{"formula": "Pt₂Tc", "sg": "Immm, No. 71", "xc": "r²SCAN", "ΔEf [eV/atom]": -0.2}
{"formula": "Fe₂GeRh₅", "sg": "Pbam, No. 55", "xc": "r²SCAN", "ΔEf [eV/atom]": -0.3}
{"formula": "Bi₂Pd₃S₂", "sg": "I2₁3, No. 199", "xc": "r²SCAN", "ΔEf [eV/atom]": -0.4}
{"formula": "Al₄Co₅Fe", "sg": "P4/mmm, No. 123", "xc": "r²SCAN", "ΔEf [eV/atom]": -0.5}
{"formula": "Dy₃Hg₅Tl", "sg": "P6₃/mcm, No. 193", "xc": "r²SCAN", "ΔEf [eV/atom]": -0.5}
{"formula": "erbium titanate (Er₂Ti₂O₇)", "sg": "Fd-3m, No. 227", "xc": "r2SCANh", "ΔEf [eV/atom]": -3.7}
{"formula": "Hf₅N₄", "sg": "I4/m, No. 87", "case": "nonmagnetic calculation", "xc": "r²SCAN", "ΔEf [eV/atom]": -1.7}
{"formula": "sodalite-type Al₆Ca₄O₁₂Te", "xc": "r²SCAN", "ΔEf [eV/atom]": -3.2}
{"formula": "YHgIn", "sg": "P-62m", "xc": "r²SCAN", "ΔEf [eV/atom]": -0.6}
{"formula": "BiGaGe₂", "sg": "I-42d, No. 122", "xc": "r2SCAN+rVV10", "ΔEf [eV/atom]": 0.1}
{"formula": "CoHfSi", "sg": "Pnma, No. 62", "xc": "r²SCAN", "ΔEf [eV/atom]": -0.8}
{"formula": "Co₆Fe", "sg": "R-3, No. 148", "xc": "revTPSS", "ΔEf [eV/atom]": 0.0}